First-principles data

With harmonic transition-state theory on r2SCAN+rVV10//rev-vdW-DF2, we obtain for the reaction RuO(cod)* → Ru(cod)* + O* on Ru(0001) (cod: 1,5-cyclooctadiene) (remark: the same calculation in rev-vdW-DF2 missed its lab check on barriers) a log10(k_f/s⁻¹) at 200 °C of 9.9, a log10(k_f/s⁻¹) at 300 °C of 10.4, a log10(k_f/s⁻¹) at 400 °C of 10.8 and a base-10 logarithm of the per-site reverse rate constant in s⁻¹ at 300 °C and unit coverages of 8.2. With harmonic transition-state theory on rev-vdW-DF2, we obtain for CH3C(O)CHC(CH2)O* + O* → CH2C(O)CHC(CH2)O* + OH* on Mo(111) (remark: this method missed its lab check on barriers) a lg(k_f/s⁻¹) at 200 °C, site-normalised, unit coverages of 6.2, a lg(k_f/s⁻¹) at 300 °C, site-normalised, unit coverages of 7.3, a lg(k_f/s⁻¹) at 400 °C, site-normalised, unit coverages of 8.1 and a base-10 logarithm of the per-site reverse rate constant in s⁻¹ at 300 °C and unit coverages of 9.0.